First-principles data

| Crystal | Space group | System | Theory | Remark | Result |
|---|---|---|---|---|---|
| SnAsTe3 | R3m | sheet, 1 layer | vdW-DF2 | doubtful: it includes the strain energy of another functional's geometry | formation energy per atom 0.11 eV atom⁻¹ |
| Ta3V2Re6Si | Cmmm | - | PET-MAD-S 1.6 (machine-learned potential) | - | bulk modulus K 218 GPa |
| Pt2CuGa | P4/mmm | Cu_{Pt}×, 32-atom cell | GGA-PBEsol | - | density of states within about 0.4 eV of the Fermi energy 0.214 states/eV per atom |
| Ta6Nb6Pd3Pt | R3 | - | MACE-MPA-0 (machine-learned potential) | - | bulk modulus K 195 GPa |